formula; space group; case; functional; remark; result
MgTaRh₂; P4/mmm, no. 123; (1 1 0) surface plane, 4.3 Å film; GGA-PBEsol; -; "mean distance to the nearest neighbour 2.607 Å; distance between the film's outermost nuclei 2.290 Å; shortest distance between two atoms 2.534 Å"
TiFe₄Au; F-43m, no. 216; -; r²SCAN; doubtful; "density of states within about 0.4 eV of the Fermi level 0.690 states/eV per atom; spin polarisation near the Fermi level -51.19 %; largest spin moment on one atom 2.628 μB"